Simulation summary

compound & case & method & remark & result \\
\hline
3C-SiC & Cd substituting for C (Cd$_{\mathrm{C}}$), q = +1, S = 3/2, without phonon–carrier scattering, n$_{def}$ = 1×10²⁰ cm⁻³ & PBEsol (partly with r²SCAN force constants) + T-matrix and Boltzmann transport & the same calculation in r2SCAN missed its lab check on dopants that give free carriers; leaves out scattering by the defect's spin or reorientation; may not be converged in the phonon mesh; from a small supercell, whose images affect the defect strongly & lattice thermal conductivity at 300 K with defect scattering from the mass difference only 183 W m-1 K-1 \\
TiN(001)/a-Ta$_2$O$_5$/TiN(001) MIM structure with 5.2 added oxygen atoms per nm² & model's 2 Ta atoms bonded to six O and one N in the amorphous Ta2O5 in a stack & PBEsol on r²SCAN geometries & atoms' shifts narrowly missed their lab check; one small model of the interface; the shift's zero is unsure by a few tenths of an eV & mean Ta 4f binding energy shift in the initial-state approximation, relative to the average binding energy in amorphous Ta$_2$O$_5$ at 3–5.5 Å from the metal 0.19 eV; minimum initial-state Ta 4f core-level shift relative to the mean line in amorphous Ta$_2$O$_5$ 3 to 5.5 Å from the metal 0.08 eV; upper end of the range of initial-state Ta 4f XPS shifts relative to the mean line 3 to 5.5 Å away from the metal in amorphous Ta$_2$O$_5$ 0.29 eV \\
slab model of the orthorhombic Pca21 HfO$_2$ (010) surface (free-standing, 6 cation layers) & polar c axis, 1 × (3 O → 2 N) per 26 Å² cell on each surface & r²SCAN+rVV10 & not checked against measurements; the k-mesh can miss a band edge & average ionization potential of the two surfaces 6.59 eV; average electron affinity (EA) of the top and bottom surfaces 3.28 eV; calculated E$_{gap}$ (counting any surface states) 3.32 eV \\
amorphous oxide of Ga and Zn in the atomic ratio 1:1 & O atom (bonded to 3 Zn; 3.20 Å from the defect) at an O vacancy holding one H (charge -1; as H on metal; the missing O was bonded to 2 Ga and 2 Zn; nearest metals Ga at 1.5 Å, Ga at 1.6 Å, Zn at 1.9 Å, Zn at 2.4 Å and Zn at 2.9 Å) & HSE06 on r²SCAN geometries & such values missed their lab check; a learned potential made the glass; metals trap two of the electrons, and in HSE06 such forms are almost never as stable as charge +1 & ¹⁷O NMR quadrupolar coupling parameter C_Q 4.49 MHz \\
amorphous Al2O3 on amorphous SiO2 & O vacancy with added F (charge +1; 0.3 Å into the amorphous Al2O3 from the interface; nearest its centre are F at 0.0 Å, Si at 1.6 Å and Al at 2.0 Å) in a stack & PBEsol on HSE06 geometries & atoms' shifts narrowly missed their lab check; one small model of the interface; includes a wider rearrangement of the stack & defect-induced initial-state O 1s binding-energy shift for one atom 2.7 Å from the defect center (3rd highest value among 3 site types at that distance) 0.42 eV; initial-state O 1s core-electron binding energy shift (ΔCEBE) induced by the defect on one atom lying 2.7 Å from its centre, the 2nd of 3 classes at that radius from highest to lowest value 0.60 eV; initial-state O 1s BE shift due to the defect for the atom with the highest of 3 distinct values 2.7 Å from its center 0.67 eV; initial-state Si 2p binding energy shift due to the defect, for a single atom 2.7 Å from the defect centre 0.67 eV; initial-state O 1s binding energy shift due to the defect, for a single atom 2.9 Å from the defect centre 0.42 eV; defect-induced ΔE$_B$(Al 2p) (initial state, one atom 3.4 Å from the defect center, lower of 2 distinct values there) 0.44 eV \\
bare RuAl (110) substrate & surface Ru atom (bonded to H, 6 Al and 4 Ru, and to Si of the adsorbate; 0.1 Å above the adsorbate-free surface's top heavy atom; one of 2 alike) beside reacted SiH3(NMe2) (split into C2H7NSi (on Al and Ru) and 2 × H (on Ru)), adsorbed at an areal density of 1.00/nm² & RPBE ΔSCF on r²SCAN+rVV10 geometries & its lab check passed, but had no case like this; its calibration, in a metal, may not carry over; other products may be lower & ruthenium 3d5/2 electron binding energy below the Fermi level after calibration against a single experimental peak 278.97 eV \\
Al(CH$_3$CH(CH$_2$)CH$_3$)2Cl adsorbed on a (110)-oriented, aluminum-terminated Al$_3$Ta substrate & - & rev-vdW-DF2 & this method missed its lab check on binding energies; a pose with a barely broken bond is lower; some starts fell apart, so it may be short-lived & adsorption Gibbs free energy ΔG$_{ads}$(T, p) at T = 200 °C and p = 10 Pa, harmonic approximation -0.31 eV; adsorption Gibbs free energy ΔG$_{ads}$(T, p) at T = 300 °C and p = 10 Pa, harmonic approximation -0.01 eV; adsorption Gibbs free energy ΔG$_{ads}$(T, p) at T = 400 °C and p = 10 Pa, harmonic approximation 0.29 eV \\
SiF$_3$(ads) → SiF$_2$(ads) + F(ads) on Si-terminated C54-phase TiSi$_2$(111) & - & RPBE//rev-vdW-DF2 & - & activation barrier relative to the adsorbed reactant 0.40 eV \\
Si–Si scission by 2 HF(aq) in Si(SiH$_3$)(OH)$_2$-SiH$_3$ (Si cluster model) & associative mechanism, 3 additional explicit waters, preformed etchant complex at 1 mol/L & DLPNO-CCSD(T)/CBS//B3LYP-D4 plus ωB97M-V/SMD solvation & this method missed its lab check & Gibbs energy of activation at 25 °C taken as the largest increase from the reactants or any preceding minimum 86.9 kJ/mol; common logarithm of the transition-state theory (TST) rate per bond per second with 1 molar pre-associated etchant at 25 °C -2.4 \\
amorphous Si$_3$N$_4$, surface groups: 4.3 NH$_2$/nm² + 4.3 NH/nm² & reaction N-H* + Mo(NMe2)4 → N-Mo(NMe2)3* + HNMe2 (Mo(NMe2)4 = tetrakis(dimethylamido)molybdenum) at a full inhibitor layer of acetylacetone (enol) (bound by Hacac + NH2* → C5H7O2* + NH3; 3.4 per nm²), less one molecule per cell,, 1.16 nm² slab cell, gas phase at 10 Pa & transition-state theory on optB88-vdW//r²SCAN+rVV10 & not checked against measurements; its edge-sharing tetrahedra may be unusually reactive; one patch of a glass that a learned potential made; the slab has a lower form; with estimated vibrations & k$_B$ T² d ln k/dT for the reaction from the adsorbed state at 250 °C 3.70 eV; log10(k/s⁻¹) from the adsorbed state at 250 °C -22.5; decadic logarithm of the reaction probability per incident molecule at 250 °C -30.5 \\
otherwise clean Si(001)-2×1 & reaction CH(CH3)2* → H* + C3H6(g) (β-hydride elimination; the group's β H atom goes to a surface Si atom that is two bonds from its site) at the two atoms of one dimer (Si-CH(CH3)2 and Si-H), 2.36 nm² cell & r²SCAN+rVV10 & not checked against measurements; a state with two lone dangling bonds may have a lower, spin-polarized form & reaction energy ΔE$_r$ to the isolated products 1.79 eV; surface reaction energy excluding product desorption 1.04 eV; desorption energy of the gas-phase product 0.75 eV \\
bare W(110) & reaction Mo(NtBu)2(NMe2)2 → Mo(NtBu)2(NMe2)* + NMe2* (Mo(NtBu)2(NMe2)2 = bis(tert-butylimido)bis(dimethylamido)molybdenum) at a full inhibitor layer of 3-hexyne (bound by hexyne → C6H9* + ½ H2; 3.4 per nm²), less one molecule per cell,, 1.48 nm² cell & r²SCAN+rVV10 & the inhibitors move aside, over an unknown barrier & net Bader charge of the reacting W atom at the TS 0.30 e; net Bader charge of the reacting Mo atom at the TS 2.09 e; net Bader charge of the reacting N atom at the TS -1.17 e \\